DFT results

We ran DFT-r2SCAN on neutral antisite calcium on the lanthanum sublattice in tetragonal BaCaLa [#129] (cell size N_atoms = 24) and found that its D(E) averaged from about 0.4 eV below to about 0.4 eV above EF is 1.455 states/eV per atom.
When Si substituting for As (6-fold site) in As2SSe2 [C2/m] (1 in 12) is calculated with rVV10, the ΔE_sub is -0.1 eV.
When the (110) face of orthorhombic Sr2PtH6 [#64] (thickness t = 5.1 Å) is calculated with DFT-HSE06, the theoretical direct band gap is 3.496 eV.
When monoclinic Zn2SnSe2S2 [#3] is calculated with DFT-r2SCAN, the electron effective mass is 0.19 m_0.
When the (001) face of orthorhombic Sr2Pd [#62] (thickness t = 9.6 Å) is calculated with DFT-PBEsol, the theoretical band gap is 0.0 eV.
When VCr3Rh20 [Fmm2] is calculated with DFT-r2SCAN, the mean atomic volume is 13 Å³/atom.
When the (110) face of cubic PdAl2 [#225] (thickness t = 14.6 Å) is calculated with DFT-r2SCAN, the D(E) averaged from about 0.2 eV below to about 0.2 eV above EF is 0.379 states/eV per atom.
We ran HSE06+D3(BJ) on a 2D slab of monoclinic ZrSnS2Te2 [#6] (2-layer-thick film) and found that its D(E) averaged from about 0.2 eV below to about 0.2 eV above EF is 0.206 states/eV per atom.